First-principles data

According to DFT (r2SCAN), Sc2ZrPtO (space group P4/mmm) has a plasma frequency of 4.01 eV, a rms Fermi velocity of 3.59 ×10⁵ m/s, a resistivity times mean free path of 12.4 ×10⁻¹⁶ Ω m², a lowest plasma frequency of 3.61 eV, a highest plasma frequency of 4.20 eV and a resistivity times mean free path along best axis of 11.1 ×10⁻¹⁶ Ω m².

At the DFT (r2SCAN) level, Ba2AuAl7 (space group P4mm) shows a states at the Fermi level of 0.33 per eV per atom.